Crystal  Space group  Theory  Remark  Maximum zone-center phonon frequency (no LO-TO splitting) [cm⁻¹]
CsNaZnS2  C2/c  r2SCAN meta-GGA  without LO-TO splitting  319